DFT results

Compound & System & Functional & Remark & ¹⁷O NMR quadrupolar coupling parameter C_Q [MHz] \\
\hline
a-InGaZnO₄ cooled at a rate of 3 × 10¹² K/s & O atom (bonded to 3 In and 1 Zn; 3.42 Å from the defect) at an O vacancy holding one H (charge +1; as H on metal; the missing O was bonded to 2 In and 1 Ga; nearest metals Ga at 1.9 Å, In at 2.0 Å, In at 2.4 Å, Ga at 3.3 Å and Zn at 3.4 Å) & LAK on r2SCAN geometries & such values missed their lab check; a learned potential made the glass & 2.51 \\